Simulation summary

NbMoRu [P4/nmm, #129] by HSE06 -> theoretical bandgap energy 0.00 eV
SrSb₂SnO₆ [R3, #146], +4.5% uniaxial strain along [0001] by PBEsol (remark: doubtful) -> c-axis lattice parameter 16.96 angstrom
Sr₂SF₂ [I4/mmm, #139] by MGGAC -> theoretical bandgap energy 4.40 eV
SnGeMo2O8 [Imm2] by PBEsol (remark: not the ground state) -> enthalpy of formation -1.74 eV per atom
MgZnO2 [Pmmn], +2% biaxial strain in the (100) plane by r2SCAN -> atomic volume 9.8 Å^3/atom
ZrTiTa₄Mo₆ [C2/m, #12] by r2SCAN+SOC -> density of states within about 0.4 eV of the Fermi energy 1.007 states/eV per atom
Al₂WO₆ [P-31m, #162] by r2SCAN -> atomic volume 9.3 Å^3/atom
Au₂AgSn₂ [P3m1, #156], on the lattice of Pd2AgSn2 by r2SCAN -> density of states within about 0.2 eV of the Fermi energy 0.352 states/eV per atom, orientationally averaged unscreened plasma frequency 6.703 eV, Drude ħω_p (ab-plane component) 7.149 eV, ωp ∥ c 5.708 eV, ρ × λ (directional average) 11.85 10⁻¹⁶ Ω m², basal-plane resistivity scaling figure of merit (ρ0λ) 10.72 10⁻¹⁶ Ω m²
CaLa2SbN [P4/mmm] by HISS+SOC -> density of states within about 0.2 eV of the Fermi energy 0.510 states/eV per atom
TaNbCo₂Si₂ [P-4m2, #115], +1.5% biaxial strain in the (001) plane by PBEsol (remark: doubtful) -> average high-frequency dielectric constant 21.22, mean long-wavelength refractive index 4.606
Ti2AlRh [P4/mmm] by MACE-MPA-0 (machine-learned potential) (remark: doubtful: it relaxed to a cell whose proportions differ from the given one's by over 8%; without LO-TO splitting) -> highest Γ-point phonon frequency 342 cm-1
GaAl6P7 [I-4m2] by LDA -> theoretical bandgap energy 1.40 eV
Sc₃GaSe₄Te₂ [C2, #5] by r2SCAN -> average electron effective mass 0.23 m₀
TaNbAsP [Pc], +1% biaxial strain in the (010) plane by Hartree-Fock -> E(ε) − E(0) 4.474 meV/atom, mean in-plane stress (negative in compression) 4.117 GPa
Ba₂HfZrO₆ [Fm-3m, #225], -3% biaxial strain in the (001) plane by MACE-MPA-0+D3(BJ) (machine-learned potential) -> atomic volume 14.3 Å^3/atom
Mg₃ZnSe₂Te₂ [Amm2, #38] by PBEsol -> Debye characteristic temperature from elastic data 211.2 K
Tl2MgSiS4 [I-42m], on the lattice of K2MgSiS4 by HSE06 (remark: without LO-TO splitting) -> highest Γ-point phonon frequency 521 cm-1
Sn2PtS4Se2 [C2/m], -1% biaxial strain in the (100) plane by rVV10 -> E(ε) − E(0) 0.921 meV/atom, mean in-plane stress (negative in compression) -0.642 GPa
CsNaS [R-3m, #166] by mBEEF -> enthalpy of formation -1.15 eV per atom
BeHgZn2S4 [I-42m] by DD-r2SCANH -> theoretical bandgap energy 3.19 eV
SbCrF₆ [R-3, #148] by r2SCAN -> directional harmonic mean hole mass ⟨1/mh*⟩⁻¹ 3.628 m₀, largest single-site spin moment (m_max) 2.561 Bohr magnetons
SrLaPd₂Sb₂ [P-3m1, #164] by PET-OMat-S (machine-learned potential) -> enthalpy of formation -1.03 eV per atom
AgCd₂TlSe₄ [I-42m, #121] by PET-OMAD-S (machine-learned potential) -> polycrystalline shear modulus in the Voigt-Reuss-Hill approximation 15.53 GPa, aggregate Young's modulus Y (VRH) 42.15 GPa, elastic tensor component C11 61.30 GPa, elastic tensor component C12 43.17 GPa, elastic tensor component C13 43.34 GPa, elastic tensor component C33 60.65 GPa
Al₃P₂As [I-4m2, #119], at 3 GPa by PBEsol -> lowest ω_opt(Γ) (< 0 if imaginary) 95.27 cm-1, average lattice thermal conductivity at 300 K 40.84 W m⁻¹ K⁻¹, κph(300 K) perpendicular to the c axis 45.59 W m⁻¹ K⁻¹, mean κ_lat of the monoisotopic crystal at T = 300 K 40.84 W m⁻¹ K⁻¹
Ta₃Mo [Cmmm, #65] by PET-OMAD-S (machine-learned potential) -> atomic volume 17.0 Å^3/atom
Zr4AuGaN2 [P-6m2] by PBEsol -> bulk modulus B 164 GPa
Li₄PbSb₂ [R-3m, #166] by HSE06 -> theoretical minimum direct energy gap 1.510 eV, directional harmonic mean hole mass ⟨1/mh*⟩⁻¹ 0.396 m₀
Ag2Rh5 [I4/mmm] by PET-OMat-S (machine-learned potential) (remark: without LO-TO splitting) -> highest Γ-point phonon frequency 222 cm-1
ZrNi2Si2 [I4/mmm], -0.75% uniaxial strain along [001] by PET-OMAD-S (machine-learned potential) -> E(ε) − E(0) 0.299 meV/atom, uniaxial stress (tension positive) -0.956 GPa
Ba2MgCdZn2Se6 [C2/m], +1.6% biaxial strain in the (010) plane, other dimensions held by r2SCAN -> static k value 16.3
CuIn₃P₂Se₂ [P-4m2, #115] by r2SCAN -> polycrystalline shear modulus in the Voigt-Reuss-Hill approximation 28.21 GPa, aggregate Young's modulus Y (VRH) 73.92 GPa, elastic tensor component C11 112.5 GPa, elastic tensor component C12 32.44 GPa, elastic tensor component C13 52.57 GPa
HfSn₂SiO₈ [Cmm2, #35] by r2SCAN -> bulk modulus B 236 GPa